Simulation summary

NbPdGa in Fmm2
functional: hybrid DFT (HSE06)
calculated energy gap: 0.00 eV

NaGeP in P3m1
functional: LDA (VWN)
harmonic average of the effective mass of holes over crystal directions: 0.429 m_0

D019 WIr3 in P63/mmc
functional: r2SCAN+SOC
calculated energy gap: 0.00 eV

Sn<sub>2</sub>Ti<sub>2</sub>Te<sub>3</sub>SSe<sub>4</sub> in P1
functional: MACE-MPA-0 (machine-learned potential)
incompressibility: 8 GPa

CdHg4Se2STe2 in Cm
functional: DFT (r2SCAN)
Se–neighbour distance averaged over the 4 closest atoms: 2.689 Å
S–neighbour distance averaged over the 4 closest atoms: 2.601 Å

Y<sub>2</sub>TeSe in R3m
functional: DFT (r2SCAN)
average volume per atom: 26.6 Å^3/atom

ZrVSn in P4/nmm, on the lattice of ZrTiSn
functional: DFT (r2SCAN)
(ρλ)_c: 39.85 10⁻¹⁶ Ω m²

K2SrSnTe4 in I-42m
functional: SevenNet-0+D3(BJ) (machine-learned potential)
average volume per atom: 33.9 Å^3/atom

Zn<sub>5</sub>MgS<sub>4</sub>Se<sub>2</sub> in P3m1
functional: r2SCAN+D3(BJ)-ATM
calculated minimum direct band gap: 2.196 eV

LuY<sub>3</sub>Mg<sub>2</sub> in P4/mmm
functional: DFT (r2SCAN)
mass per unit volume: 4.671 g/cc
average nearest-neighbor distance ⟨d<sub>NN</sub>⟩: 3.333 Å
lattice constant a: 3.707 Å
cell parameter along the c axis: 12.68 Å
mean bond length between the Lu site and its 12 nearest neighbours: 3.578 Å

HgMgS<sub>2</sub> in P-4m2
functional: DFT (PBEsol)
harmonic average of the effective mass of holes over crystal directions: 0.343 m_0
Hill-averaged shear modulus G<sub>H</sub>: 16.69 GPa
VRH-averaged elastic modulus E: 45.73 GPa
elastic stiffness c11: 90.11 GPa
elastic stiffness c12: 38.84 GPa

BiScO<sub>4</sub> in Cmmm
functional: hybrid DFT (HSE06)
calculated energy gap: 1.68 eV

YScB4 in Pmmm, 1 + 1 superlattice
functional: r2SCAN+D3(BJ)-ATM
calculated energy gap: 0.00 eV

Te in P3121, +0.5% uniaxial strain along [0001]
functional: hybrid DFT (HSE06)
lattice constant a: 4.651 Å
cell parameter along the c axis: 5.834 Å
mass per unit volume: 5.816 g/cc
average nearest-neighbor distance ⟨d<sub>NN</sub>⟩: 2.797 Å
shortest Te–X distance (X in the first shell): 2.797 Å
longest Te–X distance (X = first-shell neighbor): 2.797 Å
observed: unstrained Te (A8, P3121): a = 4.45, c = 5.88 Å; unstrained Te (hexagonal-rhombohedral, P3121): density = 6.24 g/cm³ (293 K)

CdPd<sub>2</sub>Zr in Fm-3m, in the ZrPd<sub>2</sub>In lattice
functional: sX-LDA
calculated energy gap: 0.00 eV

SnGe<sub>3</sub>O<sub>6</sub> in R3
functional: HLE16
harmonic average of the effective mass of holes over crystal directions: 1.139 m_0

Cu4Hg2SiGeS8 in Pm, -0.5% uniaxial strain along [100]
functional: CHGNet 0.3.0 (machine-learned potential)
lowest zone-centre optic mode frequency (negative when imaginary): 13.59 1/cm

Sr2AuSb in P4/mmm
functional: r2SCAN+D3(BJ)
remark: doubtful: it includes the strain energy of another functional's geometry
relative energy vs. the Fm-3m polymorph: 90.77 meV atom⁻¹

AlGa<sub>3</sub>Sb<sub>4</sub> in P-43m, 2 GPa
functional: GLLB-SC
calculated energy gap: 0.87 eV

BiKSe<sub>2</sub> in R3m
functional: TASK
harmonic average of the effective mass of holes over crystal directions: 1.372 m_0

Cd3MgS2Se2 in R3m
functional: r2SCAN+D3(BJ)-ATM
formation enthalpy: -0.98 eV per atom

RuCdF<sub>6</sub> in R-3
functional: SevenNet-l3i5 (machine-learned potential)
formation enthalpy: -1.95 eV per atom

AgLa<sub>2</sub>Si in Pmmm
functional: r2SCAN+SOC
formation enthalpy: -0.46 eV per atom

Mg2Cd4S3Se3 in P2/m
functional: HSEsol
calculated energy gap: 0.72 eV